{"formula": "Ba3Sr5Mg", "sg": "#44", "xc": "r²SCAN", "mean atomic volume [Å^3/atom]": 53.7}